TiPtPd2 in P4/mmm, cell parameters taken from HfPtPd2 by r2SCAN meta-GGA -> basal-plane ρ_e-ph at 300 K 17.59 μΩ·cm, phonon-limited resistivity along the c axis at 300 K 16.61 μΩ·cm, electron-phonon mass enhancement parameter λ 0.097, electron MFP at 300 K 34.37 nm
TiWC in P31m by r2SCAN meta-GGA -> basal-plane ρ_e-ph at 300 K 54.92 μΩ·cm, phonon-limited resistivity along the c axis at 300 K 78.65 μΩ·cm, electron-phonon mass enhancement parameter λ 0.384, electron MFP at 300 K 4.102 nm